Simulation summary

crystal & symmetry & system & method & remark & result & experimental value \\
\hline
AlN & - & sheet & GGA-PBE & - & calculated energy band gap 2.90 eV & - \\
TaMoTe4 & P-6m2 & - & rev-vdW-DF2 & - & ΔH_f -0.28 eV per atom & - \\
lutetium (Lu) & P6_3/mmc & - & optB88-vdW & - & average DOS within approximately ±0.2 eV of the Fermi level 1.621 states/eV per atom; mean magnitude of the group velocity on the Fermi surface 3.272 10⁵ m/s & - \\
ZrRuN2 & R-3m & +2% biaxial strain in the (0001) plane, other dimensions held & GGA-PBE & without LO-TO splitting & highest Γ-point phonon frequency 532 cm-1 & - \\
InGaSSe & - & ultrathin sheet, +0.5% biaxial strain in its plane & GGA-PBEsol & - & electron band mass 0.20 m_0 & - \\
YGa2N3 & P21/m & - & GGA-PBEsol & - & electron band mass 0.24 m_0 & - \\
bismuth telluride (Bi2Te3) & R-3m & - & revPBE+D3(BJ) & doubtful: the gap is so narrow that the bands may be crossed or inverted & calculated smallest direct gap 0.075 eV & smallest direct gap 0.18 eV \\
TiSn2S6 & P-3m1 & - & DFT-LDA & doubtful: it includes the strain energy of another functional's geometry & ΔH_f -0.80 eV per atom & - \\
Sn2OF2 & C2/m & +1.6% biaxial strain in the (100) plane & DFT-LDA & - & calculated smallest direct gap 2.521 eV & - \\
K3ClI2 & P-3m1 & +2.4% biaxial strain in the (11-20) plane, other dimensions held & PBE0 & - & calculated smallest direct gap 5.342 eV & - \\
ScAlN2 & Pmmn & - & GGA-PBE & - & theoretical density 4.129 g cm⁻³; ⟨d_NN⟩ 2.089 Å; cell parameter a 3.025 Å; b lattice parameter 4.401 Å; c 6.038 Å; average Al-site bond length (6 nearest neighbors) 2.112 Å & - \\
TiBi & Fm-3m & on the lattice of ScBi & GGA-PBEsol & - & ⟨d_NN⟩ 2.970 Å; average Ti-site bond length (6 nearest neighbors) 2.970 Å & - \\
Cs2TeI6 & Fm-3m & - & r2SCAN meta-GGA & - & lowest zone-center optical phonon frequency (negative if imaginary) 13.11 cm-1; mean clamped-ion dielectric constant 4.788; orientationally averaged refractive index in the long-wavelength limit 2.188; birefringence n_∥ − n_⊥ relative to the optic axis 0.000 & - \\
Zn2SO & Cm & - & GGA-PBEsol & - & electron band mass 0.16 m_0 & - \\
SrMg2P2 & P-3m1 & - & r2SCAN meta-GGA & - & mean atomic volume 23.2 Å3/atom & - \\
zinc metaphosphate (ZnP2O6) & Cc & -1% biaxial strain in the (001) plane & GGA-PBEsol & - & longest center-to-vertex distance in the O coordination polyhedron 1.616 Å; strain component in the direction normal to (001) 0.513 % & - \\